DFT results

r²SCAN+rVV10 predicts that KAgPuTeSe2 (space group P21/m, no. 11) has a density of states at the Fermi level with spin-orbit coupling of 0.51 per eV per atom.

r²SCAN gives Ni5Zn2Ge (space group I4/mmm, no. 139) an unscreened plasma energy of the conduction electrons of 4.81 eV, a lowest principal unscreened plasma frequency of 4.30 eV, a lowest bulk plasmon energy of 16.88 eV, a plasmonic FOM (−Re ε/Im ε) at 633 nm of 0.56, a solar absorptance α_s (opaque) of 38 % and a T_vis of a 10 nm film of 31 %.